DFT results

Compound  Theory  Remark  Binding strength at the deepest site, measured from the isolated atom (positive if bound) [eV]  Energy at the top of the pass-through barrier, relative to the atom far from the sheet [eV]  ΔE at the most stable site, relative to an adatom on the defect-free sheet [eV]  Energy of the penetration transition state referenced to the adatom on the pristine sheet [eV]
Sb adatom on free-standing graphene with a H-passivated six-atom pore (one ring missing), one H on each of the 6 rim atoms  rev-vdW-DF2 on r²SCAN+rVV10 geometries  the same calculation in r2SCAN+rVV10 missed its lab check  0.24  0.97  -0.06  1.15